First-principles data

Q: What does HISS give for a Bi-on-Si substitution in sinoite (N2OSi2) (net spin 1 μB at charge 0 and 0 μB at charge -1) (remark: other motions may carry the capture; such barriers missed their lab check, and real ones can be far lower)?
A: The Marcus barrier for conduction-band electron capture by the 0 charge state is 2.22 eV.

Task: estimate the HSE06 result for Cl on O's site next to Sc on Zr's site in monoclinic ZrO2 [P21/c] (charge -1, spin 1/2, on the O site with 3 Zr at a mean 2.09 Å, about C1 symmetry, nucleus: Sc with 6 O at 2.03 to 2.61 Å and 1 Cl at 2.40 Å, part of the defect, 4.63 Å from the atom with the most spin) (remark: transition-metal guests' couplings missed their lab check).
Answer: A(⁴⁵Sc) principal value of smallest magnitude 0.43 MHz, ⁴⁵Sc A-tensor principal component of intermediate magnitude 0.52 MHz, principal ⁴⁵Sc hyperfine coupling constant (largest in magnitude) 0.99 MHz and ⁴⁵Sc contact hyperfine coupling due to core spin polarization -0.10 MHz

Q: What does r2SCAN with HSE06 band edges + a polaron self-interaction correction give for a Ca-on-Al substitution in cubic ordered Ga0.75Al0.25P [P-43m] (an ordered alloy, in the growth that favours it most, with chemical potentials relative to the elements of -2.4 eV for Ca and -1.25 eV for Al) (remark: not converged with the cell's size; not checked against measurements)?
A: The formation energy at the VBM for charge state 0 is 3.07 eV.

Q: What does rev-vdW-DF2 give for the reaction Ir(C2H4)2(Cp)* → Ir(cyclo[CCHCHCHCH])(C2H4)2* + H* on Ir(111) precovered with 1.2 (Cp) per nm² (1.61 nm² cell) (remark: this method missed its lab check on clean surfaces' barriers; any barrier to entering the layer is left out)?
A: The apparent activation energy relative to the gas-phase reactant is -0.58 eV.

Q: What does HSE06 give for a nitrogen dangling bond with three Ga neighbours plus an added H atom, near the interface of a Si3N4 on GaN(1-100) stack (1.1 Å into the GaN from interface 2) (remark: one site in one model; a lower structure may be missing; not checked against measurements)?
A: The E_pass (vs. H2 molecules, EF at GaN midgap, exothermic if negative) is -2.39 eV.

Q: What does B3LYP-D4/C-PCM with no outer waters give for [Fe(C3H2O4)3]³⁻ dissolved in water (octahedral, sextet, ligand bound by 6 carboxyl O; ligand, in any protonation state: malonate)?
A: The maximum harmonic vibrational wavenumber is 3160 1/cm.

Q: What does HSE06 on r2SCAN geometries give for InAlP2 (P-4m2) with 6.25% Te substitution for P (1.4×10²¹ cm⁻³) (ordered alloy, periodic array of neutral dopants, at the undoped r2SCAN lattice, no spin-orbit coupling) (remark: this method missed its lab check; the sampled k-points may miss some valleys)?
A: The Fermi level with the valence band maximum set to zero is 2.582 eV, the electron conductivity effective mass is 0.408 m_0 and the intraband plasma frequency is 2.14 eV.

Q: What does HISS give for substitutional C on an O site with added H near the amorphous Al2O3/amorphous InGaZnO4 interface (0.1 Å into the amorphous InGaZnO4 from interface 2) (remark: one site in one model; includes a wider rearrangement of the stack; an unsure charge correction; its depth differs with its charge; the passivant doesn't stay bonded at the defect; not checked against measurements)?
A: The DFT reaction energy of passivation against H2 molecules, EF at mid-gap in amorphous InGaZnO4 (negative values exothermic) is -1.72 eV.